Simulation summary

Calculations on a random distribution of carbon vacancies in cubic titanium carbide (No. 225) (2.9 defects per 100 lattice sites, i.e. 6% of the C sublattice, static lattice, directionally averaged) with PBEsol + Kubo-Greenwood (remark: not checked against measurements) yield a residual electrical resistivity of 172 micro-ohm cm and a residual resistivity per unit defect concentration of 60 μΩ cm per % of sites. With r2SCAN+rVV10, we obtain for the band of the Si-N stretch of NH bonded to Hf and Si (mixed with the motion of the slab's own bonds; bend of NH bonded to Hf and Si; one mode per cell) at the reacting site after the step N-H* + Hf(NEtMe)4 → N-Hf(NEtMe)3* + HNEtMe on NH2-functionalized (101) face of α-cristobalite SiO2 (4.9 groups/nm²) (cell area 1.6 nm²) (remark: not checked against measurements; one of several forms of this termination; the product may have lower forms) an absolute IR intensity A per cell (E-field perpendicular to the surface) of 160 km/mol. Calculations on the reaction Al(C2H5)Br2* → AlBr2* + C2H5* on Al-terminated Al3Ta(110) with r2SCAN+rVV10//rev-vdW-DF2 (remark: this method puts whole depositions too far uphill) yield a reaction energy for separately adsorbed reactants and products of 0.62 eV. Calculations on a surface Mo atom (bonded to H and 10 Mo; level with the adsorbate-free surface's top heavy atom; one of 2 alike) beside reacted MeSH (split into CH3S (on Mo) and H (on Mo)) on Mo(110) (clean surface) (adsorbate coverage of 0.89 per nm²) with PBEsol ΔSCF on r2SCAN+rVV10 geometries (remark: its lab check passed, but had no case like this; other products may be lower) yield a Mo 3d5/2 BE (vs. EF, one-point calibration to experiment) of 227.73 eV and a Mo 3d5/2 relative binding energy (substrate line set to zero) of -0.17 eV.